DFT results

Within TASK, Ba1 O4 Sn3 (space group P-62c) is found to have a theoretical excess of the least direct gap over the band gap in TASK of 0.00 eV. ordered Sr0.2Ca0.8O (space group R-3m) was studied in HSE06, where its formation energy equals -2.93 eV per atom.